Calculated properties

RbCdBr3 in C2/c was studied in r2SCAN+rVV10, where its ρ_calc equals 4.51 g/cc, its formation energy ΔEcp relative to the most competing phases equals 45 meV per atom and its E_coh per atom equals 2.74 eV/atom. In experiments on RbCdBr3 (NH4CdCl3 type, Pnma), the density is 4.68 g/cm³. Within r2SCAN+rVV10, La4In2O in I4/mmm is found to have a ρ_calc of 6.37 g/cc, a formation energy ΔEcp relative to the most competing phases of 99 meV per atom, an E_coh per atom of 4.83 eV/atom and a density of states at the Fermi level of 0.46 per eV per atom. K2Sr3Br8 in C2/m was studied in r2SCAN, where its ρ_calc equals 3.05 g/cc, its formation energy ΔEcp relative to the most competing phases equals 34 meV per atom and its E_coh per atom equals 3.63 eV/atom. Ca8Fe5Al3O20 in P1 was studied in r2SCAN+U, where its ρ_calc equals 3.89 g/cc and its formation energy ΔEcp relative to the most competing phases equals 13 meV per atom. Pd2Cu5Al in P4/mmm was studied in r2SCAN, where its ρ_calc equals 9.22 g/cc, its formation energy ΔEcp relative to the most competing phases equals 36 meV per atom, its E_coh per atom equals 4.19 eV/atom and its density of states at the Fermi level equals 0.31 per eV per atom. MnSnF4 in P-1 was studied in r2SCAN+U, where its ρ_calc equals 4.73 g/cc and its formation energy ΔEcp relative to the most competing phases equals 18 meV per atom. DyNiSn4 in Cmmm was studied in r2SCAN, where its ρ_calc equals 8.34 g/cc, its formation energy ΔEcp relative to the most competing phases equals 55 meV per atom and its density of states at the Fermi level equals 0.37 per eV per atom. Ti36Si18C18Cl in Amm2 (no spin) was studied in r2SCAN, where its ρ_calc equals 4.38 g/cc, its E_coh per atom equals 6.18 eV/atom and its density of states at the Fermi level equals 0.398 per eV per atom. TaMo4 in I4/mmm was studied in r2SCAN, where its ρ_calc equals 11.67 g/cc, its formation energy ΔEcp relative to the most competing phases equals -2 meV per atom, its E_coh per atom equals 6.21 eV/atom and its density of states at the Fermi level equals 0.37 per eV per atom. CuIn3Se5 in Fdd2 was studied in r2SCAN, where its ρ_calc equals 5.43 g/cc, its formation energy ΔEcp relative to the most competing phases equals -1 meV per atom and its E_coh per atom equals 3.28 eV/atom. Within r2SCAN+U, NaBi2FeO6 in R3 is found to have a ρ_calc of 7.30 g/cc. MgW15Rh48 in Fmm2 was studied in r2SCAN, where its ρ_calc equals 14.26 g/cc, its formation energy ΔEcp relative to the most competing phases equals -5 meV per atom, its E_coh per atom equals 6.26 eV/atom and its density of states at the Fermi level equals 0.70 per eV per atom. Bi2TiO5 in Cmc21 was studied in r2SCAN, where its ρ_calc equals 7.52 g/cc, its formation energy ΔEcp relative to the most competing phases equals 75 meV per atom and its E_coh per atom equals 4.94 eV/atom. Within LDA, KZr5Te10 in P-1 is found to have a ρ_calc of 5.26 g/cc and a density of states at the Fermi level of 0.38 per eV per atom. half-Heusler ZrIrAs was studied in r2SCAN, where its ρ_calc equals 10.37 g/cc, its formation energy ΔEcp relative to the most competing phases equals -44 meV per atom and its E_coh per atom equals 6.29 eV/atom. Within r2SCAN, Hf32C16O in R-3m (no spin) is found to have a ρ_calc of 12.57 g/cc, an E_coh per atom of 7.54 eV/atom and a density of states at the Fermi level of 0.553 per eV per atom.